GaAlAs2 (P-4m2) with a substitutional O concentration of 3.4×10²⁰/cm³ (1.56% of As lattice sites), ordered alloy, periodic array of neutral dopants, at the undoped r2SCAN lattice, site symmetry mm2 by r2SCAN (remark: not checked against measurements; another form is close in energy, and other methods may prefer it) -> average linear lattice strain if the cell were allowed to relax -0.113 %, c-axis lattice strain upon cell relaxation 0.168 %, stress-free strain perpendicular to c -0.253 %, linear lattice strain per unit dopant concentration -3.31 Å3, theoretical strain-only band gap change ΔE_g on doping 0.003 eV
BAs (F-43m) with C replacing 1.56% of the B atoms (5.7×10²⁰ cm⁻³), host at its undoped r2SCAN lattice constants, with an ordered array of neutral impurities by r2SCAN (remark: not checked against measurements) -> average linear lattice strain if the cell were allowed to relax -0.055 %, linear lattice strain per unit dopant concentration -0.96 Å3, theoretical strain-only band gap change ΔE_g on doping -0.002 eV
CdTe (F-43m) with Li replacing 3.12% of the Cd atoms (4.5×10²⁰ cm⁻³), host at its undoped r2SCAN+rVV10 lattice constants, with regularly spaced neutral dopants by r2SCAN (remark: not checked against measurements) -> average linear lattice strain if the cell were allowed to relax -0.186 %, linear lattice strain per unit dopant concentration -4.13 Å3, theoretical strain-only band gap change ΔE_g on doping 0.018 eV
2H-MoTe2 (space group P63/mmc) with S replacing 1% of the Te atoms (2.6×10²⁰ cm⁻³), bulk layered phase, periodic dopants (q = 0), cell fixed to the undoped r2SCAN+rVV10 lattice by r²SCAN+rVV10 (remark: not checked against measurements) -> average linear lattice strain if the cell were allowed to relax -0.077 %, c-axis lattice strain upon cell relaxation 0.007 %, stress-free strain perpendicular to c -0.119 %, linear lattice strain per unit dopant concentration -2.96 Å3, theoretical strain-only band gap change ΔE_g on doping 0.003 eV
cubic SrTiO3 (Pm-3m) containing 1.0×10²¹ cm⁻³ substitutional Ta on Ti sites (6.25% site fraction), host at its undoped r2SCAN lattice constants, with an ordered array of neutral impurities by r2SCAN (remark: not checked against measurements; forms that distort the whole host were lower) -> average linear lattice strain if the cell were allowed to relax 0.234 %, linear lattice strain per unit dopant concentration 2.23 Å3, theoretical strain-only band gap change ΔE_g on doping -0.016 eV
anatase TiO2:Ge (I41/amd) with Ge_Ti on 3.12% of Ti sites, 9.1×10²⁰ cm⁻³, host at its undoped r2SCAN lattice constants, with an ordered array of neutral impurities by r2SCAN (remark: not checked against measurements) -> average linear lattice strain if the cell were allowed to relax -0.078 %, c-axis lattice strain upon cell relaxation -0.014 %, stress-free strain perpendicular to c -0.110 %, linear lattice strain per unit dopant concentration -0.85 Å3, theoretical strain-only band gap change ΔE_g on doping 0.007 eV